Computed values

| compound | space group | functional | remark | result |
|---|---|---|---|---|
| CaAc2O4 | I4/mmm | GGA-PBEsol | doubtful | m$_h$* (harmonic average over directions) 0.891 m₀ |
| HfSi$_2$C$_3$ | P3m1 | HSE06 | doubtful | m$_h$* (harmonic average over directions) 1.980 m₀ |
| Mg4SSe2Te | Pmm2 | r²SCAN | doubtful | m$_h$* (harmonic average over directions) 0.698 m₀ |
| Ca$_4$SrO$_5$ | I4/m | AM05 | doubtful | m$_h$* (harmonic average over directions) 0.841 m₀ |
| ZrSnPtS$_6$ | P3m1 | optPBE-vdW | - | m$_h$* (harmonic average over directions) 1.482 m₀; G$_H$ 22.50 GPa; VRH-averaged elastic modulus E 55.56 GPa; elastic constant C$_{11}$ 138.2 GPa; elastic constant C$_{12}$ 33.81 GPa |
| Hg4SnPb3S4 | P3m1 | rev-vdW-DF2 | - | m$_h$* (harmonic average over directions) 0.650 m₀; formation energy referenced to the P3m1 phases of HgSnS and HgPbS -2.593 meV per atom |
| Hg$_2$SiSeS$_3$ | P1 | LMBJ | - | m$_h$* (harmonic average over directions) 0.912 m₀ |
| BeMgSn2P4 | I-42m | rVV10 | - | m$_h$* (harmonic average over directions) 0.199 m₀; G$_H$ 36.48 GPa; VRH-averaged elastic modulus E 92.05 GPa; elastic constant C$_{11}$ 103.1 GPa; elastic constant C$_{12}$ 46.65 GPa |
| LiYBr$_4$ | C2/m | GAM | doubtful | m$_h$* (harmonic average over directions) 2.020 m₀ |
| KNaNb$_2$O$_6$ | R3m | mBEEF | doubtful | m$_h$* (harmonic average over directions) 1.721 m₀ |
| Na2Ag2Cl3Br | P4/mmm | vdW-DF-cx | - | m$_h$* (harmonic average over directions) 0.578 m₀; G$_H$ 11.12 GPa; VRH-averaged elastic modulus E 30.49 GPa; maximum zone-centre phonon frequency ω$_{max}$ of the modelled cell 233.0 cm⁻¹; formation energy referenced to the Pm$\bar{3}$m phases of Na$_4$Cl$_3$Br and Ag$_4$Cl$_3$Br 8.009 meV per atom; Voigt-Reuss-Hill Poisson ratio ν$_{VRH}$ 0.371 |
| Ba$_2$AgAs | R$\bar{3}$m | r²SCAN | doubtful: two programs disagree under PBEsol | m$_h$* (harmonic average over directions) 1.574 m₀ |
| CN$_2$OS$_2$ | P2$_1$2$_1$2$_1$ | MVS | doubtful | m$_h$* (harmonic average over directions) 5.737 m₀ |
| B$_4$NP$_2$As | Pmm2 | r²SCAN | - | m$_h$* (harmonic average over directions) 0.287 m₀ |
| AgAlSnTe$_4$ | I$\bar{4}$ | r²SCAN | - | m$_h$* (harmonic average over directions) 0.270 m₀ |
| Sr$_4$Br$_7$Cl | Pm | r²SCAN | doubtful | m$_h$* (harmonic average over directions) 1.510 m₀ |